formula	symmetry	method	effective mass of electrons [m₀]
LiAgB2Se4	I-4	r2SCAN meta-GGA	0.49